Calculated properties

binary-encounter-Bethe (BEB) theory on G0W0 levels//ωB97X-D3(BJ) predicts that gaseous SiH3CH2SiH2Me (name: 1,3-disilabutane) (remark: this method missed its lab check) has a maximum total EI cross section of 14.8 Å².

binary-encounter-Bethe (BEB) theory on Hartree-Fock orbitals with an ωB97M-V threshold predicts that gaseous AlMe2Br (name: bromodimethylaluminium) (remark: this method missed its lab check) has a maximum total EI cross section of 12.9 Å².

binary-encounter-Bethe (BEB) theory on Hartree-Fock orbitals with an ωB97M-V threshold gives gaseous Sb(SiMe3) (name: (trimethylsilyl)antimony) (remark: this method missed its lab check) a maximum total EI cross section of 17.4 Å².

binary-encounter-Bethe (BEB) theory on G0W0 levels//ωB97X-D3(BJ) gives gaseous In(CF3) (name: (trifluoromethyl)indium) (remark: this method missed its lab check) a maximum total EI cross section of 9.61 Å².

binary-encounter-Bethe (BEB) theory on Hartree-Fock orbitals with an ωB97M-V threshold predicts that gaseous SnCl3(OiPr) (name: trichloro(isopropoxo)tin) (remark: this method missed its lab check) has a maximum total EI cross section of 20.7 Å².

binary-encounter-Bethe (BEB) theory on G0W0 levels//ωB97X-D3(BJ) gives gaseous SiMe2(OEt)2 (name: diethoxydimethylsilane) (remark: this method missed its lab check) a maximum total EI cross section of 24.6 Å².

binary-encounter-Bethe (BEB) theory on G0W0 levels//ωB97X-D3(BJ) predicts that gaseous Rh(NO) (name: nitrosylrhodium) (remark: not checked against measurements) has a maximum total EI cross section of 11.2 Å² and an electron ionization (EI) cross-section peak energy of 78 eV.

binary-encounter-Bethe (BEB) theory on Hartree-Fock orbitals with an ωB97M-V threshold gives gaseous B(OEt)3 (name: triethoxyborane (TEB)) (remark: this method missed its lab check) a maximum total EI cross section of 21.7 Å².

binary-encounter-Bethe (BEB) theory on G0W0 levels//ωB97X-D3(BJ) predicts that gaseous Y(OH)3 (name: trihydroxoyttrium) (remark: not checked against measurements) has a maximum total EI cross section of 11.2 Å² and an electron ionization (EI) cross-section peak energy of 86 eV.

binary-encounter-Bethe (BEB) theory on G0W0 levels//ωB97X-D3(BJ) predicts that gaseous ZnMe2(py) (name: dimethyl(pyridine)zinc) (remark: this method missed its lab check) has a maximum total EI cross section of 22.5 Å².

binary-encounter-Bethe (BEB) theory on Hartree-Fock orbitals with an ωB97M-V threshold predicts that gaseous SeHPh (name: hydrido(phenyl)selenium) (remark: this method missed its lab check) has a maximum total EI cross section of 16.8 Å².

binary-encounter-Bethe (BEB) theory on Hartree-Fock orbitals with an ωB97M-V threshold gives gaseous MoCl5(NiPr2) (name: pentachloro(diisopropylamido)molybdenum) (remark: not checked against measurements; its ionization threshold is unsure; spin-contaminated) a maximum total EI cross section of 35.4 Å² and an electron ionization (EI) cross-section peak energy of 76 eV.